Calculated properties

We ran r2SCAN meta-GGA on Y substituting for Nb in AlB2-type NbB2 (P6/mmm) (12.5% Y) and found that its a is 3.118 Å, its c is 3.387 Å, its average distance from the impurity site to the 12 nearest atoms is 2.511 Å and its change in average atomic volume is 2.956 %.
We ran r2SCAN meta-GGA on Zn substituting for Hg in Ag2HgSiS4 (Pmn21) (1 in 4) and found that its a is 7.556 Å, its b lattice parameter is 7.059 Å, its c is 6.581 Å, its average distance from the impurity site to the 4 nearest atoms is 2.366 Å and its change in average atomic volume is -1.976 %.